First-principles data

[r2SCAN on r2SCAN+rVV10 geometries] clean Ru(0001) surface, surface Ru atom (bonded to 9 Ru, and to W of the adsorbate; 0.1 Å below the adsorbate-free surface's top heavy atom) beside intact adsorbed WF6, coverage 0.99 per nm²: Ru Bader charge (ground state) = -0.22 e, QTAIM charge of Ru in the presence of the core hole, including the hole's charge = -0.50 e